DFT results

rock-salt SrTe in Fm-3m was studied in DFT (PBEsol), where its mean electron effective mass equals 0.33 electron masses.
Within MACE-MPA-0 (machine-learned potential), MnCoCuPb in F-43m is found to have a shear modulus (Hill average) of 23.83 GPa, a Young's modulus (Hill average) of 67.13 GPa, an elastic constant C11 of 131.4 GPa, an elastic constant C12 of 117.7 GPa, an elastic constant C44 of 51.08 GPa and a Poisson's ratio (Hill average) of 0.408.
PtCu5 in Pmmm was studied in PET-OMat-S (machine-learned potential), where its formation energy equals -0.06 eV per atom.
Mo4Se3Te5 in P3m1 (+3.38% shear strain between [1-100] and [0001]) was studied in rev-vdW-DF2, where its mean distance to the nearest neighbour equals 2.639 Å, its shortest distance from Se to its first shell of neighbours equals 2.559 Å and its longest distance from Se to its first shell of neighbours equals 2.564 Å.